DFT results

crystal & symmetry & method & remark & result \\
\hline
ε-tantalum nitride & #189 & HSE12s & doubtful: the average over energy may be far from the value at the Fermi level itself, and can even change the other way & DOS near E$_{F}$ (about ±0.2 eV) 0.070 states/eV per atom \\
barium rhodium bismuth oxide (BaRhBiO$_{6}$) & #163 & r²SCAN & - & a-axis length 5.439 angstrom; cell parameter along the c axis 11.41 angstrom; density 6.192 g/cm³; mean NN distance 2.056 angstrom \\